r2SCAN+rVV10 gives the Ag5Ga(100) surface [C2/m] a WF of 4.7 eV.
hybrid DFT (HSE06) predicts that Cu2CdGeTe2Se2 [C2] has a valence-band N_v*K* at the HSE06 level of 0.9, a smallest principal hole effective mass (HSE06) of 0.30 m0, a largest eigenvalue of the HSE06 hole effective mass tensor of 0.79 m0, a smallest HSE06-calculated vertical energy distance from the hole band to the next band near the VB edge of 0.05 eV, an assured p-type complexity factor at the HSE06 level of 0.9 and an assured m*_DOS,h (HSE06) of 0.44 m0.
DFT (r2SCAN) gives the CaLu2Co9(01-15) surface [R-3m] a specific surface energy of 1.9 J/m^2.
hybrid DFT (HSE06) gives Cu3TaSe2S2 [Cmm2] a calculated bandgap of 2.7 eV.
DFT (r2SCAN) gives Fe5Sn2B [I4/mcm] a volumetric mass density of 7.97 g/cm3, an energy relative to competing phases of 276 meV per atom, a cohesive energy of 4.32 eV atom⁻¹ and a Fermi-level density of states of 0.51 per eV per atom.
DFT (r2SCAN) gives LaCu2Si2 [I4/mmm] an atomic volume of 17 A^3/atom.
DFT (r2SCAN) predicts that the LaMg2Pd(041) surface [Cmcm] has a WF of 3.0 eV.
DFT (r2SCAN) gives Ta16C8SbAs7 [P-6m2] a volumetric mass density of 13.11 g/cm3, an energy relative to competing phases of 42 meV per atom, a cohesive energy of 7.20 eV atom⁻¹ and a Fermi-level density of states of 0.30 per eV per atom.
DFT (r2SCAN) predicts that Ca2MnO4 [I4/mmm] has a compression modulus of 160 GPa.
DFT (r2SCAN) predicts that Th2FeB10 [Pbam] has an E_form of -0.6 eV atom⁻¹.
r2SCAN+rVV10 gives Dy2SeS [R3m] a shear elastic modulus of 58 GPa and a modulus of elasticity of 144 GPa.
HSE06+D3 predicts that Bi4GeSe7 [P-3m1] has a calculated smallest direct band-gap energy E_g,dir of 0.62 eV, a bandgap calculated with spin–orbit coupling (SOC) of 0.00 eV, a volumetric mass density of 7.70 g/cm3 and an energy relative to competing phases of 11 meV per atom.
r2SCAN+rVV10 predicts that AgAsS [Pnma] has an atomic volume of 23 A^3/atom.
DFT (r2SCAN) predicts that Y6Bi17PdO36 [P1] has a shear elastic modulus of 23 GPa and a modulus of elasticity of 61 GPa.
hybrid DFT (HSE06) gives KGe2N3 [Cmc21] a calculated bandgap of 3.2 eV.
DFT (r2SCAN) gives Ni2TiSi [P63/mmc] an E_form of -0.7 eV atom⁻¹.